## α-quartz SiO2, (S_O–P_Si) defect complex, charge -1
r²SCAN results
remark: such values missed their lab check
initial-state O 1s BE shift vs. pristine bulk (one atom at 2.3 Å from the defect center, lower-valued of 2 distinct environments there): -0.83 eV
initial-state chemical shift of the oxygen 1s binding energy, referenced to the perfect lattice, for the atom with the higher value of 2 distinct kinds lying 2.3 Å from the centre of the defect: -0.60 eV
initial-state O 1s BE shift vs. pristine bulk (one atom, 2.8 Å from defect center): -1.19 eV
initial-state O 1s core-level binding energy shift relative to pristine bulk for an atom 3.1 Å from the defect center (3rd highest value among 3 inequivalent site types at that distance): -1.17 eV
initial-state O 1s core-level binding energy shift relative to the pristine crystal for an atom 3.1 Å from the defect center (2nd highest value among 3 inequivalent site types at that distance): -1.11 eV
initial-state O 1s core-level binding-energy shift relative to the perfect crystal (single atom 3.1 Å from the defect center, highest value among 3 inequivalent sites at that distance): -0.90 eV